First-principles data

compound, method, remark, energy of the substitutional O above the most stable state of O there [eV], energy of the interstitial O above the most stable state of O there [eV]
O diffusion along the (101̄1)[12̄10] symmetric tilt grain boundary in hcp Ti, DFT-PBEsol, the same calculation in r2SCAN missed its lab check, 1.85, 0.00